According to HSE06, the (100) surface of PdAu2In in I-4m2 (8.2 Å film) has a calculated electronic band gap of 0.00 eV.

At the SOGGA level, the F_O defect (next to 2 Hf and 1 Nb) in HfNbO4 in P-42_1m (1 of 16 replaced) shows a DOS near E$_{F}$ (about ±0.4 eV) of 0.505 states/eV per atom.

According to r²SCAN, the neutral V$_{\mathrm{Fe}}$ defect (site 1 of 3) in Fe$_{7}$Ni in No. 139 (calculated in a cell of 32 atoms) has a DOS near E$_{F}$ (about ±0.4 eV) of 0.553 states/eV per atom, a spin polarisation in the vicinity of the Fermi level of -52.99 %, a net spin magnetization integrated over the cell of 77.86 μ_B and a highest spin moment of any atom of 3.007 μ_B.

According to optPBE-vdW, the Fe$_{\mathrm{Sn}}$ defect in cubic BaSnO$_{3}$ in No. 221 (substituted fraction x = 1/8) has a calculated HOMO-LUMO energy gap ΔE$_{HL}$ of 0.000 eV.

According to HSE06, the Rh$_{\mathrm{Ti}}$ defect in rock-salt TiC in No. 225 (substituted fraction x = 1/16) has a DOS near E$_{F}$ (about ±0.4 eV) of 0.158 states/eV per atom.

At the BEEF-vdW level, Ni$_{6}$CoPt in No. 187 shows a volume per atom of 11.8 Å³ per atom.

At the PBEsol+DMFT level, Co$_{2}$PtNi$_{2}$ in No. 166 shows a long-time d-shell moment in the paramagnet (maximum over sites) of 1.401 μ_B, a highest instantaneous on-site magnetic moment of the d electrons of 1.816 μ_B and a ratio of the quasiparticle effective mass to the band mass of 3.610.

According to rev-vdW-DF2, La$_{2}$PdZn in No. 11 (remark: doubtful: it includes the strain energy of another functional's geometry) has a ΔE$_{f}$ of -0.54 eV/atom.

According to PET-MAD-S 1.6 (machine-learned potential), Sc6Zn2CS in C2/m has a ΔE$_{f}$ of -0.76 eV/atom.

According to r2SCAN+SOC, the Lu$_{\mathrm{Y}}$ defect in Mg$_{3}$Y$_{2}$Cu in No. 166 (substituted fraction x = 1/8) has a DOS near E$_{F}$ (about ±0.4 eV) of 0.801 states/eV per atom.

According to GAM, the Ga$_{\mathrm{Fe}}$ defect in Zr$_{3}$FeN in No. 63 (substituted fraction x = 1/6) (remark: doubtful: it includes the strain energy of another functional's geometry) has a ΔE$_{sub}$ of -1.91 eV.

According to HSE06, HfMoN$_{2}$ in No. 149 has a DOS near E$_{F}$ (about ±0.4 eV) of 0.244 states/eV per atom.

At the BEEF-vdW level, AgCu$_{3}$ (11$\bar{2}$0) in No. 166 (thickness t = 6.6 Å) (remark: doubtful) shows a DOS near E$_{F}$ (about ±0.2 eV) of 0.257 states/eV per atom.

According to LDA, In$_{2}$AlP$_{3}$ (110) in No. 36 (thickness t = 4.0 Å) has an ionisation energy of 5.86 eV.

At the optB88-vdW level, the (0001) surface of BaPb3 in R-3m (22.9 Å film) (remark: doubtful: it includes the strain energy of another functional's geometry) shows a specific surface energy of 0.47 J m-2.

At the HSE06 level, the Al$_{\mathrm{Sn}}$ defect in ordered Sn$_{0.5}$Ge$_{0.5}$O in No. 129 (substituted fraction x = 1/8) shows a calculated largest eigenvalue gap in the neighborhood of the Fermi level of 0.561 eV, a calculated HOMO-LUMO energy gap ΔE$_{HL}$ of 0.400 eV, a net spin magnetization integrated over the cell of 1 μ_B and a highest spin moment of any atom of 0.083 μ_B.